Simulation summary

compound; functional; theoretical band gap Eg [eV]
trigonal dilithium hexafluorozirconate; HISS; 10.32